DFT results

RaBiSbO6 in C2 | DFT-PBEsol | formation energy referenced to the P-31m phases of RaBi2O6 and RaSb2O6 2.869 meV per atom